Calculated properties

N on O's site next to Nb on Hf's site in monoclinic HfO2 [P21/c] (charge -1, spin 1/2, on the O site with 4 Hf at a mean 2.20 Å, about C1 symmetry, nucleus: Hf with 7 O at 2.05 to 2.25 Å, 3.44 Å from the atom with the most spin) was studied in PBEsol on HSE06 geometries, where its local spin population from Voronoi analysis equals 0.010 electrons.

Within HSE06, Re on Zn's site in wurtzite ZnO [P63mc] (charge +3, spin 1, about C3v symmetry, nucleus: Re with 5 O at 1.86 to 2.10 Å, part of the defect and with the most spin) is found to have a local spin population from Voronoi analysis of 1.476 electrons, a s-projected spin magnetization within the atom's PAW sphere of 0.016 electrons, a spin-up minus spin-down p occupation in the atom's PAW sphere of 0.007 electrons and an atomic d spin population ρ_d (PAW sphere) of 1.512 electrons.

Within r2SCAN on HSE06 geometries, titanium-site molybdenum in rutile titania (charge +1, spin 1/2, about Cs symmetry, nucleus: Mo with 6 O at 1.79 to 2.09 Å, part of the defect and with the most spin) (remark: its structure isn't quite that of the measured centre) is found to have a local spin population from Voronoi analysis of 0.734 electrons.

An indium antisite on the phosphorus site in InP (indium(III) phosphide) (charge +3, spin 1/2, about Cs symmetry, nucleus: P with 4 In at 2.54 to 2.56 Å, 7.39 Å from the atom with the most spin, mean of 2 alike) was studied in HSE06 (remark: this charge is never the stable one), where its local spin population from Voronoi analysis equals 0.016 electrons, its s-projected spin magnetization within the atom's PAW sphere equals 0.001 electrons and its spin-up minus spin-down p occupation in the atom's PAW sphere equals 0.009 electrons.

Interstitial Co in diamond cubic Si [Fd-3m] (charge 0, spin 1/2, about D3d symmetry, nucleus: Si with 4 Si at 2.36 Å, 5.88 Å from the atom with the most spin, mean of 2 alike) was studied in r2SCAN on HSE06 geometries (remark: not HSE06's ground state), where its local spin population from Voronoi analysis equals 0.002 electrons.

Within r2SCAN on HSE06 geometries, Zr on Si's site next to Zr on Si's site in α-quartz SiO2 [P3221] (charge +1, spin 1/2, about C1 symmetry, nucleus: Zr with 4 O at 1.91 to 2.10 Å, part of the defect, 2.1 Å from the atom with the most spin) is found to have a local spin population from Voronoi analysis of -0.007 electrons.

Within PBEsol on HSE06 geometries, oxygen-site fluorine paired with zirconium-site calcium in baddeleyite (zirconium oxide) (charge 0, spin 1/2, on the O site with 3 Zr at a mean 2.09 Å, about C1 symmetry, nucleus: F with 2 Zr at 2.11 to 2.25 Å and 1 Ca at 2.23 Å, part of the defect, 2.95 Å from the atom with the most spin) (remark: this charge is never the stable one) is found to have a local spin population from Voronoi analysis of 0.001 electrons.

Within r2SCAN on HSE06 geometries, Ge on La's site next to interstitial H in hexagonal La2O3 [P-3m1] (charge +1, spin 1/2, about Cs symmetry, nucleus: La with 7 O at 2.34 to 2.68 Å, 3.46 Å from the atom with the most spin, mean of 2 alike) (remark: this charge is never the stable one) is found to have a local spin population from Voronoi analysis of 0.006 electrons.

B on C's site next to Mg on C's site in C [Fd-3m] (charge 0, spin 1/2, about Cs symmetry, nucleus: C with 4 C at 1.50 to 1.56 Å, 1.5 Å from the atom with the most spin, mean of 2 alike) was studied in r2SCAN on HSE06 geometries, where its local spin population from Voronoi analysis equals 0.005 electrons.

Ag on In's site in bixbyite In2O3 [Ia-3] (charge +1, spin 1/2, on the In site with 6 O at a mean 2.18 Å, about Ci symmetry, nucleus: In with 6 O at 2.12 to 2.26 Å, 3.37 Å from the atom with the most spin, mean of 2 alike) was studied in r2SCAN on HSE06 geometries, where its local spin population from Voronoi analysis equals -0.002 electrons.

Te on P's site next to a vacancy of Ga in zinc-blende GaP [F-43m] (charge -1, spin 1/2, about Cs symmetry, nucleus: Ga with 4 P at 2.35 to 2.38 Å, 2.35 Å from the atom with the most spin) was studied in DD-PBE0 on HSE06 geometries, where its local spin population from Voronoi analysis equals 0.007 electrons.

Within PBEsol on HSE06 geometries, S on Ge's site next to a vacancy of Ge in diamond-cubic Ge [Fd-3m] (at the measured lattice, charge +1, spin 1/2, about Cs symmetry, nucleus: Ge with 4 Ge at 2.45 to 2.46 Å, 4.16 Å from the atom with the most spin) (remark: probably depends on the cell's size; sensitive to the k-mesh) is found to have a local spin population from Voronoi analysis of 0.028 electrons.

Within HSE06, oxygen-site nitrogen paired with yttrium-site calcium in cubic yttrium(III) oxide (charge +1, spin 1/2, on the Y site with 6 O at a mean 2.28 Å, about C1 symmetry, nucleus: Y with 5 O at 2.21 to 2.33 Å and 1 N at 2.61 Å, 2.61 Å from the atom with the most spin) is found to have a local spin population from Voronoi analysis of 0.015 electrons, a s-projected spin magnetization within the atom's PAW sphere of 0.001 electrons, a spin-up minus spin-down p occupation in the atom's PAW sphere of 0.010 electrons, an atomic d spin population ρ_d (PAW sphere) of 0.011 electrons and a f-electron spin density integrated over the atomic PAW sphere of 0.003 electrons.

Within r2SCAN on HSE06 geometries, hafnium-site gold in ordered Hf₀.₅Zr₀.₅O₂ [Pc] (polar orthorhombic phase, Hf and Zr in alternate (001) planes, charge -2, spin 1/2, about C1 symmetry, nucleus: Au with 4 O at 2.09 to 2.24 Å, part of the defect and with the most spin) is found to have a local spin population from Voronoi analysis of 0.528 electrons.

Within HSE06, titanium-site silver in tetragonal strontium titanium oxide [I4/mcm] (charge -2, spin 1/2, about Ci symmetry, nucleus: Ag with 6 O at 2.07 to 2.24 Å, part of the defect and with the most spin) (remark: some of the distortion may be the host's own) is found to have a local spin population from Voronoi analysis of 0.555 electrons, a s-projected spin magnetization within the atom's PAW sphere of -0.002 electrons, a spin-up minus spin-down p occupation in the atom's PAW sphere of -0.004 electrons and an atomic d spin population ρ_d (PAW sphere) of 0.569 electrons.

Within r2SCAN on HSE06 geometries, gallium-site mercury in GaN (gallium(III) nitride) (charge +1, spin 1, about Cs symmetry, nucleus: Hg with 4 N at 2.12 to 2.29 Å, part of the defect, 2.28 Å from the atom with the most spin) is found to have a local spin population from Voronoi analysis of 0.139 electrons.

Tin-site antimony paired with tin-site gallium in rutile stannic oxide (charge +1, spin 1/2, about Cs symmetry, nucleus: Sn with 6 O at 2.05 to 2.09 Å, 4.72 Å from the atom with the most spin, mean of 2 alike) was studied in PBEsol on HSE06 geometries, where its local spin population from Voronoi analysis equals -0.001 electrons.

Pd on Si's site in 4H-SiC [P63mc] (4H polytype, charge 0, spin 1, on the hexagonal site of Si, about Cs symmetry, nucleus: C with 4 Si at 1.88 to 1.89 Å, 4.76 Å from the atom with the most spin, mean of 3 alike) was studied in r2SCAN on HSE06 geometries (remark: the ground state is unsure), where its local spin population from Voronoi analysis equals 0.028 electrons.

Within DD-PBE0 on HSE06 geometries, silicon-site nickel in zinc-blende Si₀.₅Ge₀.₅ (an ordered alloy, charge -2, spin 1, about C3v symmetry, nucleus: Ge with 1 Ni at 2.33 Å and 3 Si at 2.37 Å, 2.33 Å from the atom with the most spin) is found to have a local spin population from Voronoi analysis of 0.009 electrons.

Cd on Ga's site in β-Ga2O3 [C2/m] (charge +1, spin 1, on the Ga site with 6 O at a mean 2.00 Å, about Cs symmetry, nucleus: O with 3 Ga at 1.89 to 2.13 Å and 1 Cd at 2.13 Å, 2.99 Å from the atom with the most spin) was studied in r2SCAN on HSE06 geometries, where its local spin population from Voronoi analysis equals 0.247 electrons.

Within PBEsol on HSE06 geometries, an oxygen monovacancy paired with silicon-site aluminum in HfSiO₄ (hafnium orthosilicate) [I4₁/amd] (charge 0, spin 1/2, about Cs symmetry, nucleus: Hf with 8 O at 2.11 to 2.28 Å, 3.63 Å from the atom with the most spin) is found to have a local spin population from Voronoi analysis of 0.008 electrons.

Aluminum-site hafnium paired with nitrogen-site carbon in AlN (aluminum nitride) (charge -1, spin 1/2, about Cs symmetry, nucleus: C with 3 Al at 1.90 to 1.91 Å and 1 Hf at 2.05 Å, part of the defect, 2.05 Å from the atom with the most spin) was studied in r2SCAN on HSE06 geometries, where its local spin population from Voronoi analysis equals 0.020 electrons.

Within DD-PBE0 on HSE06 geometries, a hydrogen interstitial defect paired with gallium-site magnesium in GaAs (gallium(III) arsenide) (charge -1, spin 1/2, about Cs symmetry, nucleus: Ga with 4 As at 2.44 to 2.46 Å, 7.95 Å from the atom with the most spin) (remark: this charge is never the stable one; not fully relaxed) is found to have a local spin population from Voronoi analysis of 0.031 electrons.